* Ni11Fe2O14 (P-1), ion: Ni, by: vacancy, directions: 1: a learned potential (on structures that it relaxed and DFT didn't) E_m(V_Ni) along the lowest-barrier path (MLIP) 1.02 eV